Computed values

[GAM] Au3Ag7 in P-1: electronic DOS in a window of about ±0.4 eV centered on the Fermi energy = 0.244 states/eV per atom
[DFT-r2SCAN] Ba2Ga7Sn in C222: electronic DOS in a window of about ±0.4 eV centered on the Fermi energy = 0.261 states/eV per atom
[AM05] Cs2Cd2AsBi in P4mm: electronic DOS in a window of about ±0.4 eV centered on the Fermi energy = 0.114 states/eV per atom
[DFT-r2SCAN] HfZr2Ti4N7 in R3m, Pb substituting for Ti (site 1 of 4), 25% Pb: electronic DOS in a window of about ±0.4 eV centered on the Fermi energy = 0.270 states/eV per atom
[DFT-HSE06] BaTaRuAs2 in I-4m2, Sb incorporated on the As sublattice (SbAs), 1 of 10 replaced: electronic DOS in a window of about ±0.4 eV centered on the Fermi energy = 0.364 states/eV per atom
[BEEF-vdW] HfNbRh6 in P4/mmm, neutral Nb-on-Rh antisite (NbRh) (site 2 of 2), simulation box of 32 atoms: electronic DOS in a window of about ±0.4 eV centered on the Fermi energy = 0.740 states/eV per atom
[DFT-PBEsol] D024 TiPd3: electronic DOS in a window of about ±0.4 eV centered on the Fermi energy = 0.482 states/eV per atom
[DFT-PBEsol] CaPtN in P42/mmc, neutral vacant Ca site (VCa), simulation box of 24 atoms (remark: doubtful): electronic DOS in a window of about ±0.4 eV centered on the Fermi energy = 0.321 states/eV per atom
[vdW-DF2] Co3Ag2Cu3 in Cm, neutral vacant Cu site (VCu) (next to 3 Ag, 5 Co and 4 Cu), simulation box of 24 atoms: electronic DOS in a window of about ±0.4 eV centered on the Fermi energy = 1.050 states/eV per atom, spin polarisation in the vicinity of the Fermi level = -70.22 %, total spin moment m_s of the cell = 15.05 μ_B, maximum site-projected spin moment = 1.734 μ_B
[DFT-HSE06] Ga5NAs4 in Imm2: electronic DOS in a window of about ±0.4 eV centered on the Fermi energy = 0.011 states/eV per atom
[DFT-HSE06] HfZrCSb in P-3m1: electronic DOS in a window of about ±0.4 eV centered on the Fermi energy = 0.403 states/eV per atom
[DFT-r2SCAN] NbMoSi in Pnma, neutral vacant Nb site (VNb), simulation box of 24 atoms: electronic DOS in a window of about ±0.4 eV centered on the Fermi energy = 0.570 states/eV per atom
[DFT-HSE06] SrCuTeO6 in P312, neutral native O interstitial (O_i), simulation box of 27 atoms: electronic DOS in a window of about ±0.4 eV centered on the Fermi energy = 0.002 states/eV per atom, total spin moment m_s of the cell = 3 μ_B, maximum site-projected spin moment = 1.104 μ_B
[DFT-r2SCAN] Ta2Sn3Se10 in P-1, neutral Se-on-Sn antisite (SeSn) (site 2 of 2), simulation box of 30 atoms: electronic DOS in a window of about ±0.4 eV centered on the Fermi energy = 0.227 states/eV per atom
[DFT-r2SCAN] Ba2SrGa in P4/mmm, La substituting for Ba, 1 in 16: electronic DOS in a window of about ±0.4 eV centered on the Fermi energy = 0.971 states/eV per atom
[DFT-PBEsol] Ni7Zn in Fm-3m, neutral vacant Ni site (VNi) (next to 10 Ni and 2 Zn), simulation box of 32 atoms: electronic DOS in a window of about ±0.4 eV centered on the Fermi energy = 1.315 states/eV per atom, spin polarisation in the vicinity of the Fermi level = -46.11 %, total spin moment m_s of the cell = 12.96 μ_B, maximum site-projected spin moment = 0.595 μ_B
[rev-vdW-DF2] Sr4Au2N in I4/mmm: electronic DOS in a window of about ±0.4 eV centered on the Fermi energy = 0.493 states/eV per atom
[DFT-PBEsol] CoNi2InSb in P-6m2, Hg incorporated on the In sublattice (HgIn), 1 of 6 replaced: electronic DOS in a window of about ±0.4 eV centered on the Fermi energy = 0.844 states/eV per atom, spin polarisation in the vicinity of the Fermi level = -4.40 %, maximum site-projected spin moment = 0.207 μ_B
[r2SCAN+D3(BJ)-ATM] ordered Hf0.875Ti0.125C in P4/mmm, neutral vacant Hf site (VHf) (site 4 of 4), simulation box of 32 atoms: electronic DOS in a window of about ±0.4 eV centered on the Fermi energy = 0.226 states/eV per atom
[DFT-HSE06] Y2PdAu3Al4 in P-4m2, Pt incorporated on the Pd sublattice (PtPd), 1 of 4 replaced: electronic DOS in a window of about ±0.4 eV centered on the Fermi energy = 0.385 states/eV per atom
[DFT-PBEsol] Pt3Si in I4/mcm: electronic DOS in a window of about ±0.4 eV centered on the Fermi energy = 0.384 states/eV per atom
[BEEF-vdW] Sc9Hf6As2N10 in Cm, far configuration: electronic DOS in a window of about ±0.4 eV centered on the Fermi energy = 0.338 states/eV per atom
[r2SCAN+rVV10] CaPdGa2Ge in I4mm, neutral B interstitial (B_i), simulation box of 25 atoms: electronic DOS in a window of about ±0.4 eV centered on the Fermi energy = 0.230 states/eV per atom
[WC] Ba3Fe2O8 in R-3m (remark: doubtful: the average over energy may be far from the value at the Fermi level itself, and can even change the other way): electronic DOS in a window of about ±0.4 eV centered on the Fermi energy = 0.617 states/eV per atom